crystal	space group	functional	ΔH_mix relative to CuInSeS (P1) and CuInTeS (P1) [meV atom⁻¹]
ordered CuInTe0.25Se0.75S	#1	GGA-PBEsol	9.614
ordered CuInTe0.75Se0.25S	#1	vdW-DF2	3.516